Calculated properties

Within ωB97X-D3(BJ), the product complex of the gas-phase ligand exchange Cu(acac)2 + Al(C2H5)3 → Cu(C2H5)(acac) + Al(C2H5)2(acac) (doublet; acac: acetylacetonate) is found to have a d(Al–O) for the bond formed by the reaction of 1.85 Å and an aluminum-oxygen bond order from Mayer analysis for the bond that the reaction forms of 1.24.